Calculated properties

With r2SCAN on HSE06 geometries, we obtain for C_Si-Li_i in quartz (SiO2) (space group #154) (charge 0, spin 1/2, about C1 symmetry, nucleus: Si with 4 O at 1.61 to 1.64 Å, 2.66 Å from the atom with the most spin) an integrated spin magnetization in the atom's Voronoi volume of 0.005 electrons.
Calculations on a V atom (in Cl2OV; bonded to O and 2 Cl, and to 3 O of the surface) of the adsorbed product of the step O-H* + VOCl3 → O-VOCl2* + HCl on hydroxylated α-Al2O3(0001), with 15.3 bridging OH per nm² (coverage 0.73 per nm²) with r2SCAN on r2SCAN+rVV10 geometries (remark: the product may have lower forms) yield an atoms-in-molecules (AIM) charge on V in the ground state of 2.15 e.
With GGA-PBEsol, we obtain for random substitution of tungsten by magnesium in W (space group #229) (12.0 for every 100 atomic sites of the perfect crystal) a density ρ of 17.5 g/cc and a volume change relative to the perfect crystal with the same number of lattice sites (uncertainty at least 0.5 percentage points) of 0.7 %.
Calculations on tetragonal P42/nmc Hf0.5Zr0.5O2 with Sc substituting 6.25% of the cation sites and H substituting 3.12% of the anion sites (zero stress, one Hf15Zr15Sc2O62H2 special quasirandom structure (SQS)) with GGA-PBEsol (remark: not checked against measurements) yield an ε_∞ (mean) of 5.40.
With r2SCAN ΔSCF, we obtain for N_Ge-V_Ge in diamond-cubic Ge (at the measured lattice, charge -1, atom: Ge with 3 Ge at 2.49 to 2.50 Å, 2.0 Å from the defect) (remark: such values missed their lab check; the ground state's spin is unsure; one k-point can split like atoms by about 0.3 eV) a Ge 2p core-electron binding energy shift (ΔCEBE) relative to the pristine lattice of -0.98 eV, an initial-state contribution to the Ge 2p core-level shift relative to the perfect crystal of -0.96 eV and a final-state contribution to the Ge 2p core-level shift relative to the perfect crystal of -0.02 eV.
With r²SCAN, we obtain for an Au_Zn center in wurtzite ZnO (global-minimum configuration found for each charge state) (remark: not checked against measurements) an algebraically smallest eigenvalue of P_ij, the elastic dipole tensor, in the -1 charge state with E_F at the valence-band edge (positive if the crystal expands) of 6.8 eV, an intermediate principal value of the elastic dipole tensor (positive = expansive) for charge state -1, Fermi level at the VBM of 7.3 eV and a maximum eigenvalue of the elastic dipole tensor P_ij for q = -1 and E_F = E_VBM (positive = expansive) of 8.4 eV.
With r2SCAN+rVV10, we obtain for a single Ta adatom on monolayer h-BN (remark: this method missed its lab check on barriers; assumes that the spin changes freely along the path; functionals disagree on its spin) an adatom migration barrier for hopping in the most favorable direction of 0.182 eV.
With HSE, we obtain for Mg_Si-Si_C in 4H-SiC (space group #186) (4H polytype, charge +1, spin 1/2, on the hexagonal site of Si and the quasi-cubic site of C, about Cs symmetry, nucleus: C with 4 Si at 1.86 to 1.90 Å, 3.44 Å from the atom with the most spin, mean of 2 alike) (remark: this charge is never the stable one) a principal ¹³C hyperfine coupling constant of smallest magnitude of 4.29 MHz, an A(¹³C) principal value (second largest in magnitude) of 4.62 MHz, a principal ¹³C hyperfine coupling constant of largest magnitude of 11.7 MHz and a core spin-polarisation contribution to the ¹³C Fermi contact term of -2.17 MHz.
With ωB97X-D3(BJ), we obtain for the gas-phase proton-transfer reaction Sc(NH2)2Br + NH3 → Sc(NH2)3 + HBr a molar reaction entropy Δ_rS at T = 298 K and p = 1 bar of -7.1 J/(mol K) and a ZPE correction to ΔH_rxn of -13.8 kJ/mol.
Calculations on conversion of surface-bound Ir(N,N′-dimethylacetamidinato)(CO)2 into Ir(CH3NC(CH3)NCH2)(CO)2* and an adsorbed H atom on a (111) iridium surface with a coadsorbed CN layer of 6.2 per nm² (1.61 nm² cell, Me-amd: N,N'-dimethylacetamidinate) with rev-vdW-DF2 (remark: the layer rearranges into a higher form than its reference, and a lower one may exist; the search may have missed a lower arrangement of the layer) yield a stretched C-H bond length in the TS geometry (bond breaking) of 1.76 Å, a ν_imag of the transition state (magnitude, slab frozen) of 225 cm-1, a net charge on the adsorbate at the saddle point (Bader partitioning) of 1.76 e and a ZPE(TS) − ZPE(reactant state) of -0.16 eV.
Calculations on a surface N atom (bonded to H and 3 Ti, and to Mg of the adsorbate; 0.1 Å above the adsorbate-free surface's top heavy atom; one of 2 alike) beside the adsorbed product of the step N-H* + MgCp2 → N-Mg(C5H5)* + CpH on TiN(111) slab capped by a complete layer of NH in place of the next N plane (surface concentration Γ = 1.08 nm⁻²) with r2SCAN+rVV10 (remark: an idealized termination; the product may have lower forms) yield a N-H bond distance of 1.02 Å, a minimum bond distance r_min(N–Ti) of 2.07 Å, a longest N–Ti bond of 2.12 Å and a length of the N-Mg bond to the adsorbed species of 2.17 Å.
With CCSD(T)//ωB97X-D3(BJ), we obtain for the gas-phase dissociative electron attachment e⁻ + MoO2Cl(NMe2) → MoO2(NMe2)⁻ + Cl (remark: not checked against measurements; some of this molecule's thresholds have a large triples correction) a thermodynamic threshold (T = 0 K) of 2.75 eV.